{"compound": "triclinic Ba₁₇Cr₁₂SnS₃₆", "space_group": "P1", "method": "HSE06 hybrid DFT", "calculated density [g/cc]": 4.49, "decomposition energy ΔE_d (compound minus competing phases) [meV atom⁻¹]": 52}
{"compound": "CsK2", "space_group": "Fd-3m", "method": "r2SCAN+rVV10", "calculated density [g/cc]": 1.30, "decomposition energy ΔE_d (compound minus competing phases) [meV atom⁻¹]": 5, "cohesive energy of the solid [eV per atom]": 0.88, "total DOS at the Fermi energy [per eV per atom]": 0.79}
{"compound": "monoclinic Cr₂Ta₃O₁₂", "space_group": "P2/c", "method": "r2SCAN meta-GGA", "calculated density [g/cc]": 5.16, "decomposition energy ΔE_d (compound minus competing phases) [meV atom⁻¹]": 270, "cohesive energy of the solid [eV per atom]": 6.24, "total DOS at the Fermi energy [per eV per atom]": 0.23}
{"compound": "LuTaN2", "space_group": "P63/mmc", "method": "r2SCAN meta-GGA", "calculated density [g/cc]": 13.74, "decomposition energy ΔE_d (compound minus competing phases) [meV atom⁻¹]": -4, "cohesive energy of the solid [eV per atom]": 7.14}
{"compound": "rhombohedral Cs₄CaCl₆", "space_group": "R-3c", "method": "r2SCAN+rVV10", "calculated density [g/cc]": 3.28, "decomposition energy ΔE_d (compound minus competing phases) [meV atom⁻¹]": 10, "cohesive energy of the solid [eV per atom]": 3.69}
{"compound": "monoclinic MgTeO₄", "space_group": "P2/c", "method": "r2SCAN+rVV10", "calculated density [g/cc]": 5.48, "decomposition energy ΔE_d (compound minus competing phases) [meV atom⁻¹]": -56, "cohesive energy of the solid [eV per atom]": 4.46}
{"compound": "orthorhombic Zr₆C₂O", "space_group": "Pnnm", "method": "r2SCAN meta-GGA", "calculated density [g/cc]": 6.48, "decomposition energy ΔE_d (compound minus competing phases) [meV atom⁻¹]": 69, "cohesive energy of the solid [eV per atom]": 6.90, "total DOS at the Fermi energy [per eV per atom]": 0.68}
{"compound": "orthorhombic Nb₃Be₃B", "space_group": "Cmcm", "method": "r2SCAN meta-GGA", "calculated density [g/cc]": 6.29, "decomposition energy ΔE_d (compound minus competing phases) [meV atom⁻¹]": 20, "cohesive energy of the solid [eV per atom]": 5.67, "total DOS at the Fermi energy [per eV per atom]": 0.46}
{"compound": "cubic titanium disulfide", "space_group": "Fd-3m", "method": "r2SCAN meta-GGA", "calculated density [g/cc]": 3.15, "decomposition energy ΔE_d (compound minus competing phases) [meV atom⁻¹]": 17, "cohesive energy of the solid [eV per atom]": 5.01, "observed": "TiS2 (CdI2 type, P-3m1): cohesive energy = 326.2 kcal/mol; TiS2 (P-3m1): density = 3.22 g/cm³ (approximate)"}
{"compound": "orthorhombic (NO₂)NbF₆", "space_group": "Cmmm", "method": "r2SCAN+rVV10", "calculated density [g/cc]": 3.24, "decomposition energy ΔE_d (compound minus competing phases) [meV atom⁻¹]": -67, "cohesive energy of the solid [eV per atom]": 4.55}
{"compound": "CaCd2Te3", "space_group": "Cc", "method": "r2SCAN+rVV10", "calculated density [g/cc]": 4.78, "decomposition energy ΔE_d (compound minus competing phases) [meV atom⁻¹]": 135, "cohesive energy of the solid [eV per atom]": 2.92}
{"compound": "antiperovskite Mn3ZnN", "space_group": "Pm-3m", "method": "r2SCAN meta-GGA", "calculated density [g/cc]": 6.59, "decomposition energy ΔE_d (compound minus competing phases) [meV atom⁻¹]": -19, "total DOS at the Fermi energy [per eV per atom]": 0.54}
{"compound": "orthorhombic holmium scandate", "space_group": "Pnma", "method": "r2SCAN meta-GGA", "calculated density [g/cc]": 7.08, "decomposition energy ΔE_d (compound minus competing phases) [meV atom⁻¹]": 21}
{"compound": "orthorhombic ordered Ta₁.₅Nb₀.₅Ru", "space_group": "Cmmm", "method": "r2SCAN meta-GGA", "calculated density [g/cc]": 14.22, "decomposition energy ΔE_d (compound minus competing phases) [meV atom⁻¹]": -12, "cohesive energy of the solid [eV per atom]": 7.51, "total DOS at the Fermi energy [per eV per atom]": 0.36}
{"compound": "monoclinic praseodymium orthotantalate", "space_group": "P2₁/c", "method": "r2SCAN meta-GGA", "calculated density [g/cc]": 7.94, "decomposition energy ΔE_d (compound minus competing phases) [meV atom⁻¹]": 14}
{"compound": "monoclinic Ca₁₅PbBi₃₂O₆₄", "space_group": "C2/m", "method": "r2SCAN+rVV10", "calculated density [g/cc]": 7.43, "decomposition energy ΔE_d (compound minus competing phases) [meV atom⁻¹]": 31, "cohesive energy of the solid [eV per atom]": 4.53}